DFT results

crystal, space group, case, method, remark, result
germanium, Fd-3m, "ordered alloy with Si substituting for 1 of 32 Ge atoms, electrically neutral I-43m cell of Ge31Si, tensile test along [111], fully relaxed apart from the imposed strain", DFT-PBEsol, -, Cauchy stress at 15% tensile strain 13.6 GPa; Cauchy stress at 17.5% tensile strain 13.9 GPa; Cauchy stress at 20% tensile strain 13.7 GPa; Cauchy stress at 22.5% tensile strain 13.5 GPa; Cauchy stress at 25% tensile strain 11.5 GPa
diniobium nitride, P-31m, O_i migration, r2SCAN+rVV10 on rescaled r2SCAN geometries, not checked against measurements, 3D migration energy barrier Em without zero-point correction 2.75 eV; 3D diffusion barrier with r2SCAN zero-point correction 2.75 eV
the reaction ZrI2* + H* → ZrI* + HI* on Al-terminated D023-ZrAl3(110), -, -, rev-vdW-DF2, "this method missed its lab check; the path's real top is probably higher; only an estimate, as no saddle converged; the top lies below the separated reactants or products", activation energy relative to the separately adsorbed reactants 1.94 eV
HCOOH* → HCO* + OH* on CH2CHCHCH2-precovered Mo(110) (1.8 CH2CHCHCH2/nm²), -, supercell area of 1.12 nm², harmonic transition-state theory on rev-vdW-DF2, this method missed its lab check on clean surfaces' barriers; the layer has a lower arrangement that the search missed; any barrier to entering the layer is left out, "log10 of the reactive sticking coefficient at 300 °C, neglecting site blocking by the layer 0.0"